Q: What does DFT (PBE) give for orthorhombic SiC (Pmm2) (at a (010) biaxial strain of +2.4%)?
A: The a-axis length is 2.970 Å, the b is 6.683 Å and the unit-cell edge length c is 4.484 Å.

Q: What does PBE+D3(BJ) give for S replacing Se (S(Se)) (site 1 of 2) in gamma-InSe (1 in every 14 substituted)?
A: The a-axis length is 4.026 Å, the unit-cell edge length c is 24.87 Å, the average nearest-neighbor distance at the 3-coordinate dopant site is 2.550 Å and the change in average atomic volume is -0.708 %.

Q: What does rVV10 give for GeBiSbTe4 (C2/m)?
A: The a-axis length is 7.614 Å, the b is 4.396 Å and the unit-cell edge length c is 27.91 Å.

Task: estimate the DFT (PBE) result for cubic ordered Hf0.75Ti0.25O2 (P-43m).
Answer: a-axis length 5.074 Å

Q: What does DFT (PBE) give for tetragonal MgCu2ZrC2 (P4/mmm)?
A: The a-axis length is 4.626 Å and the unit-cell edge length c is 3.795 Å.

Task: estimate the DFT (PBE) result for As replacing Sn (As(Sn)) in trigonal ordered Sn0.125Ge0.625Si0.25 (P3m1) (1 in every 4 substituted).
Answer: a-axis length 4.073 Å, unit-cell edge length c 13.43 Å, average nearest-neighbor distance at the 4-coordinate dopant site 2.535 Å and change in average atomic volume -0.895 %

Q: What does DFT (PBE) give for cubic ordered Ge0.125Sn0.875 (P-43m)?
A: The a-axis length is 6.532 Å.

Q: What does DFT (PBEsol) give for orthorhombic ordered In0.8Ga0.2P0.2As0.8 (Imm2)?
A: The a-axis length is 4.202 Å, the b is 4.215 Å, the unit-cell edge length c is 29.91 Å, the ρ_calc is 5.390 g/cm³, the ⟨dNN⟩ is 2.565 Å and the average bond length from P to its 4 closest atoms is 2.501 Å.

Q: What does DFT (PBE) give for Zr replacing Ti (Zr(Ti)) (next to 4 C and 2 N) in tetragonal Ti2CN (P4/mmm) (1 in every 16 substituted)?
A: The a-axis length is 3.055 Å, the unit-cell edge length c is 4.309 Å, the average nearest-neighbor distance at the 6-coordinate dopant site is 2.216 Å and the change in average atomic volume is 1.984 %.

Q: What does PBE+D3(BJ) give for NbVSe5 (Pm)?
A: The a-axis length is 6.372 Å, the b is 3.732 Å, the unit-cell edge length c is 8.421 Å, the ρ_calc is 4.728 g/cm³, the ⟨dNN⟩ is 2.315 Å and the average bond length from Nb to its 5 closest atoms is 2.525 Å.

Task: estimate the DFT (r2SCAN) result for alpha-LiFeO2-type LiInO2.
Answer: a-axis length 4.333 Å, unit-cell edge length c 9.292 Å, ρ_calc 5.854 g/cm³, ⟨dNN⟩ 2.171 Å and shortest interatomic distance d_min 2.171 Å
In experiments on LiInO2 (I41/amd), a = 4.316, c = 9.347 Å (tetragonal, α-LiFeO2 type, X-ray diffraction).

Task: estimate the DFT (PBEsol) result for N substituting for O (3-fold site) in monoclinic HfO2 (P21/c) (12.5% N).
Answer: a-axis length 5.131 Å, b 5.171 Å, unit-cell edge length c 5.243 Å, average nearest-neighbor distance at the 3-coordinate dopant site 2.119 Å and change in average atomic volume 1.145 %

Task: estimate the DFT (PBEsol) result for Ti replacing Sn (Ti(Sn)) (8-fold site) in shandite-type Ni3Sn2S2 (R-3m) (1 in every 8 substituted).
Answer: a-axis length 5.422 Å, unit-cell edge length c 12.77 Å, average nearest-neighbor distance at the 8-coordinate dopant site 2.674 Å and change in average atomic volume -2.046 %

Q: What does DFT (PBE) give for N replacing O (N(O)) (site 3 of 3) in huntite-type YFe3B4O12 (R32) (4.17% N-doped) (remark: not the ground state)?
A: The a-axis length is 9.648 Å, the unit-cell edge length c is 7.632 Å, the average distance from the impurity site to its closest neighbour is 1.452 Å and the change in average atomic volume is -0.402 %.

Q: What does DFT (PBE) give for monoclinic TaNbN (Cm)?
A: The a-axis length is 5.313 Å, the b is 9.203 Å and the unit-cell edge length c is 4.974 Å.

Task: estimate the DFT (PBE) result for tetragonal MnFeNi (I4mm) (remark: not the ground state).
Answer: a-axis length 2.444 Å, unit-cell edge length c 11.14 Å, ρ_calc 8.464 g/cm³, ⟨dNN⟩ 2.444 Å and shortest interatomic distance d_min 2.444 Å

Q: What does DFT (PBE) give for Cd2HgZnTe4 (C2)?
A: The a-axis length is 9.219 Å, the b is 13.01 Å, the unit-cell edge length c is 6.520 Å, the ρ_calc is 6.012 g/cm³, the ⟨dNN⟩ is 2.756 Å and the average bond length from Cd to its 4 closest atoms is 2.866 Å.

Task: estimate the DFT (PBE) result for zinc-blende InN.
Answer: a-axis length 5.049 Å, ρ_calc 6.648 g/cm³, ⟨dNN⟩ 2.186 Å and average bond length from N to its 4 closest atoms 2.186 Å
Measurements on InN (F-43m) find a = 4.98 Å (cubic, 300 K) and a density of 6.97 g/cm³ (cubic, X-ray).

Q: What does DFT (PBEsol) give for P replacing Se (P(Se)) (next to 1 Mg and 3 Zn) in trigonal ordered Mg0.5Zn0.5Se (P3m1) (doped at 1 in 18, biaxially strained by -0.8% in the (0001) plane)?
A: The a-axis length is 4.053 Å, the unit-cell edge length c is 6.739 Å, the average nearest-neighbor distance at the 4-coordinate dopant site is 2.372 Å and the change in average atomic volume is -0.185 %.

Task: estimate the DFT (PBEsol) result for In replacing Si (In(Si)) in Heusler Co2MnSi (Fm-3m) (1 in every 8 substituted).
Answer: a-axis length 5.601 Å, average nearest-neighbor distance at the 8-coordinate dopant site 2.532 Å and change in average atomic volume 2.228 %

Task: estimate the PBE+D3(BJ) result for I substituting for Se (site 2 of 4) in 4H-NbSe2 (P-6m2) (1 in 24).
Answer: a-axis length 3.432 Å, unit-cell edge length c 24.74 Å, average nearest-neighbor distance at the 3-coordinate dopant site 2.806 Å and change in average atomic volume 1.408 %

Task: estimate the DFT (PBE) result for monoclinic Ga5AlAs6 (Cm).
Answer: a-axis length 7.057 Å, b 12.22 Å, unit-cell edge length c 7.057 Å and conventional unit-cell parameter β 109.5 °

Task: estimate the DFT (PBEsol) result for NiAs-type NiTe (P6_3/mmc).
Answer: a-axis length 3.973 Å, unit-cell edge length c 5.174 Å, ρ_calc 8.748 g/cm³, ⟨dNN⟩ 2.610 Å and shortest interatomic distance d_min 2.587 Å
Measurements on it find a = 3.97, c = 5.36 Å (NiAs type) and a density of 8.47 g/cm³ (imgreite, calculated from X-ray cell).

Q: What does DFT (PBEsol) give for TaNb3N4 (Pmm2)?
A: The a-axis length is 2.932 Å, the b is 5.723 Å and the unit-cell edge length c is 5.078 Å.